Computed values

[PET-OMAD-S (machine-learned potential)] MgZn5S5Se (space group Pm), neutral S vacancy (site 2 of 5), 24-atom cell, from the pure elements: defect formation enthalpy ΔHf = 3.7 eV
[r²SCAN] Mg3YScCo2 (space group #12): DOS within ~0.4 eV of EF = 0.738 states/eV per atom, enthalpy of mixing ΔH_mix from the Cmmm end members Mg3Y2Co2 and Mg3Sc2Co2 = 14.38 meV per atom
[PET-OMat-S (machine-learned potential)] MgNi4P2 (space group #166): Hill shear modulus = 34.84 GPa, Young's modulus (Voigt–Reuss–Hill average) = 94.90 GPa, elastic stiffness coefficient c11 = 238.6 GPa, elastic stiffness coefficient c12 = 123.8 GPa, elastic stiffness coefficient c13 = 81.49 GPa, elastic stiffness coefficient c33 = 105.2 GPa
[r²SCAN] AgAuCl4 (space group #15), 2D sheet, thickness of 2 layers: IP = 7.1 eV
[r²SCAN] Ni3GeSi2, thin (001)-oriented layer, ~8 Å thick ({101} of the parent tetragonal lattice), outermost Ni replaced by Pd: calculated band-gap energy = 0.0 eV
[HSEsol] Ca2BiO4 (space group #227), neutral bismuth vacancy, 56-atom host supercell: DOS within ~0.4 eV of EF = 0.177 states/eV per atom
[r²SCAN] Cu2ZnSiS3Se (space group #8), cadmium-on-copper substitution, 1-in-8 replacement: length of lattice vector a = 7.650 Å, cell parameter along the b axis = 7.578 Å, unit cell dimension c = 6.534 Å, mean distance between the dopant and its 4 nearest neighbours = 2.531 Å, relative change in volume per atom = 3.490 %
[N12] (010) Pb4S3Se surface (space group #11), 10.5 Å thick film (remark: doubtful: it includes the strain energy of another functional's geometry): surface energy = 0.3 J m-2